formula; symmetry; system; method; result
gadolinium pyrosilicate (Gd2Si2O7); C2/m; temperature: 300; Boltzmann equation in r2SCAN; "mean width of the phonons, as a share of their frequency, at 300 K by the Boltzmann equation in r2SCAN 2.08 %; share of the lattice thermal conductivity that is tunnelling between modes at 300 K by the Boltzmann equation in r2SCAN 4.30 %"
As2Te2Se; R-3m; temperature: 300; Boltzmann equation in r2SCAN+rVV10; mean width of the phonons, as a share of their frequency, at 300 K by the Boltzmann equation in r2SCAN 10.38 %
Mg5Al6O14; P-1; temperature: 300; Boltzmann equation in r2SCAN; "mean width of the phonons, as a share of their frequency, at 300 K by the Boltzmann equation in r2SCAN 0.94 %; share of the lattice thermal conductivity that is tunnelling between modes at 300 K by the Boltzmann equation in r2SCAN 7.39 %"
AuAlTe2; I-42d; temperature: 300; Boltzmann equation in r2SCAN; mean width of the phonons, as a share of their frequency, at 300 K by the Boltzmann equation in r2SCAN 14.50 %
VSO4; Cmcm; temperature: 300; Boltzmann equation in r2SCAN; "mean width of the phonons, as a share of their frequency, at 300 K by the Boltzmann equation in r2SCAN 1.11 %; share of the lattice thermal conductivity that is tunnelling between modes at 300 K by the Boltzmann equation in r2SCAN 1.98 %"
K2BaBeI6; Cmc2_1; temperature: 300; Boltzmann equation in r2SCAN; mean width of the phonons, as a share of their frequency, at 300 K by the Boltzmann equation in r2SCAN 9.19 %
LiGa6Si; Cmc21; -; Boltzmann equation in r2SCAN+rVV10; mean width of the phonons, as a share of their frequency, at 300 K by the Boltzmann equation in r2SCAN 8.92 %
TlAu2InTe4; I222; temperature: 300; Boltzmann equation in r2SCAN+rVV10; mean width of the phonons, as a share of their frequency, at 300 K by the Boltzmann equation in r2SCAN 13.40 %
CsRbSnBrCl5; Imm2; temperature: 300; Boltzmann equation in r2SCAN; mean width of the phonons, as a share of their frequency, at 300 K by the Boltzmann equation in r2SCAN 16.38 %
manganese carbodiimide (MnCN2); P6_3/mmc; temperature: 300; Boltzmann equation in r2SCAN; "mean width of the phonons, as a share of their frequency, at 300 K by the Boltzmann equation in r2SCAN 2.30 %; share of the lattice thermal conductivity that is tunnelling between modes at 300 K by the Boltzmann equation in r2SCAN 5.00 %"
Tl2Pd5Se6; P4_2/mnm; temperature: 300; Boltzmann equation in r2SCAN; "mean width of the phonons, as a share of their frequency, at 300 K by the Boltzmann equation in r2SCAN 2.06 %; share of the lattice thermal conductivity that is tunnelling between modes at 300 K by the Boltzmann equation in r2SCAN 15.05 %"
Cu3ScSe3; R-3; temperature: 300; Boltzmann equation in r2SCAN+rVV10; mean width of the phonons, as a share of their frequency, at 300 K by the Boltzmann equation in r2SCAN 10.29 %